Computed values

CaTiCu2Ge (space group I-4m2) by PBEsol => density of electronic states g(E) within roughly 0.2 eV on either side of the Fermi level 0.526 states/eV per atom, Voigt–Reuss–Hill shear modulus 37.85 GPa, Young's modulus (Voigt–Reuss–Hill average) 99.89 GPa, elastic modulus C11 122.7 GPa, elastic modulus C12 84.98 GPa, elastic modulus C13 70.48 GPa
hexagonal HfB2 by r2SCAN => density of electronic states g(E) within roughly 0.2 eV on either side of the Fermi level 0.095 states/eV per atom
TaNb4 (space group R-3m) by r²SCAN+rVV10 => density of electronic states g(E) within roughly 0.2 eV on either side of the Fermi level 1.335 states/eV per atom
EuAgSeF (space group P4/nmm) by LDA (VWN) => density of electronic states g(E) within roughly 0.2 eV on either side of the Fermi level 2.582 states/eV per atom, spin polarisation near the Fermi level 98.72 %, highest spin moment of any atom 6.740 Bohr magnetons
orthorhombic WPt (space group Pmma), constrained to the TaPt lattice by mBEEF => density of electronic states g(E) within roughly 0.2 eV on either side of the Fermi level 0.666 states/eV per atom, average band velocity magnitude at EF 3.974 10⁵ m/s
cubic Co3PtN (space group Pm-3m) by LDA => density of electronic states g(E) within roughly 0.2 eV on either side of the Fermi level 1.057 states/eV per atom, spin polarisation near the Fermi level -68.84 %, highest spin moment of any atom 1.473 Bohr magnetons
cubic V3Ru (space group Pm-3n), constrained to the V3Co lattice by r2SCAN (remark: doubtful: the average over energy may be far from the value at the Fermi level itself, and can even change the other way) => density of electronic states g(E) within roughly 0.2 eV on either side of the Fermi level 0.718 states/eV per atom
tetragonal In2SnPb (space group I-4m2), +2% strain along [010], no Poisson relaxation by SOGGA => density of electronic states g(E) within roughly 0.2 eV on either side of the Fermi level 0.530 states/eV per atom, strain energy 2.049 meV per atom, tension-positive uniaxial stress 1.191 GPa
tetragonal Ti2Ir3Al (space group P4/mmm) by HSE06 => density of electronic states g(E) within roughly 0.2 eV on either side of the Fermi level 0.357 states/eV per atom, Voigt–Reuss–Hill shear modulus 125.7 GPa, Young's modulus (Voigt–Reuss–Hill average) 323.9 GPa, elastic modulus C11 493.4 GPa, elastic modulus C12 106.0 GPa, elastic modulus C13 169.5 GPa
orthorhombic TiAlSi (space group Cmcm) by r2SCAN => density of electronic states g(E) within roughly 0.2 eV on either side of the Fermi level 0.395 states/eV per atom, Drude ħω_p (rms average over x, y and z) 4.462 eV, (ρλ)_avg over directions 15.00 10⁻¹⁶ Ω m²
rhombohedral PdNi2Ge4 (space group R-3m), +4.5% (0001) biaxial strain by GAM => density of electronic states g(E) within roughly 0.2 eV on either side of the Fermi level 0.412 states/eV per atom, strain energy 35.08 meV per atom, mean in-plane stress σ∥ (positive = tensile) 7.079 GPa
Mg3Rh2CuIn3 (space group P-62m) by MS2 => density of electronic states g(E) within roughly 0.2 eV on either side of the Fermi level 0.412 states/eV per atom
cubic Cs2NaZnF6 (space group Fm-3m), 4 GPa by LDA (remark: doubtful: the average over energy may be far from the value at the Fermi level itself, and can even change the other way) => density of electronic states g(E) within roughly 0.2 eV on either side of the Fermi level 1.364 states/eV per atom
tetragonal LaAu2ZnGa (space group I-4m2), constrained to the SrAu2ZnGa lattice by PBEsol => density of electronic states g(E) within roughly 0.2 eV on either side of the Fermi level 0.644 states/eV per atom, Drude ħω_p (rms average over x, y and z) 5.129 eV, ωp (basal plane) 5.568 eV, ħω_p,c 4.112 eV, (ρλ)_avg over directions 11.47 10⁻¹⁶ Ω m², in-plane ρ0 × λ (⊥ c) 9.474 10⁻¹⁶ Ω m²
orthorhombic Sc2GaP (space group Cmcm), +1% (001) biaxial strain by HSE06 => density of electronic states g(E) within roughly 0.2 eV on either side of the Fermi level 0.379 states/eV per atom, strain energy 2.085 meV per atom, mean in-plane stress σ∥ (positive = tensile) 1.604 GPa
tetragonal MnOsAl (space group P4/nmm), +1% [100] uniaxial strain by LDA (VWN) => density of electronic states g(E) within roughly 0.2 eV on either side of the Fermi level 0.920 states/eV per atom
orthorhombic BiCuO4 (space group Cmmm), +1% (001) biaxial strain by PBEsol => density of electronic states g(E) within roughly 0.2 eV on either side of the Fermi level 0.393 states/eV per atom, strain energy 1.655 meV per atom, mean in-plane stress σ∥ (positive = tensile) 2.216 GPa
tetragonal HfNi2Si2 (space group I4/mmm) by PBEsol => density of electronic states g(E) within roughly 0.2 eV on either side of the Fermi level 0.528 states/eV per atom, Drude ħω_p (rms average over x, y and z) 5.384 eV, ωp (basal plane) 4.690 eV, ħω_p,c 6.556 eV, (ρλ)_avg over directions 9.669 10⁻¹⁶ Ω m², in-plane ρ0 × λ (⊥ c) 11.80 10⁻¹⁶ Ω m²
rhombohedral Al3B2P3Sb2 (space group R3m), constrained to the Al3B2P3As2 lattice by BLYP => density of electronic states g(E) within roughly 0.2 eV on either side of the Fermi level 0.135 states/eV per atom
tetragonal ordered PdGe0.4Si0.6 (space group P4/mmm), constrained to the Ru5Ge2Si3 lattice by WC => density of electronic states g(E) within roughly 0.2 eV on either side of the Fermi level 0.297 states/eV per atom
tetragonal Mg2Sc2Cu (space group I4/mmm), -1.5% strain along [100], no Poisson relaxation by OFR2 => density of electronic states g(E) within roughly 0.2 eV on either side of the Fermi level 0.720 states/eV per atom
tetragonal GdCuMnGe2 (space group I-4m2), -3.6% (100) biaxial strain by LDA => density of electronic states g(E) within roughly 0.2 eV on either side of the Fermi level 0.670 states/eV per atom, spin polarisation near the Fermi level -24.47 %, highest spin moment of any atom 6.955 Bohr magnetons
tetragonal Nb2S (space group P4/nmm), +3% strain along [110], no Poisson relaxation by HSE06+D3(BJ) => density of electronic states g(E) within roughly 0.2 eV on either side of the Fermi level 0.482 states/eV per atom, strain energy 17.05 meV per atom, tension-positive uniaxial stress 10.88 GPa
rhombohedral Mo2GaC (space group R3m) by HSE06 => density of electronic states g(E) within roughly 0.2 eV on either side of the Fermi level 0.356 states/eV per atom, average band velocity magnitude at EF 6.141 10⁵ m/s